DFT results

crystal	space group	system	method	result
Sn6C5Ge	R3	-	PET-MAD-S 1.6 (machine-learned potential)	cell volume per atom 18 Å^3/atom
alpha-stannous oxide	-	ε<sub>biax</sub> = +3.6% in the (001) plane	PBE+D3(BJ)	E<sub>strain</sub> 20.69 meV per atom; average in-plane stress (σ<sub>xx</sub> + σ<sub>yy</sub>)/2 (tensile > 0) 5.183 GPa